## Ti5Si3 in P63/mcm, Li_{Si}
RPBE on r2SCAN geometries results
remark: not checked against measurements
defect formation energy of dissolved Li, chemical potentials fixed by bulk Li and bulk Si: 3.32 eV

## CuAl2 in I4/mcm, He bound to the Cu vacancy, He next to 10 Al and 3 Cu, one Al atom moved from its own site to a site of Cu, including the vacancy's formation, He taken from He gas, removed Cu referred to the pure element
RPBE on rescaled r2SCAN geometries results
remark: not checked against measurements
solution energy without ZPE correction: 2.65 eV
impurity solution energy after r2SCAN zero-point correction: 2.72 eV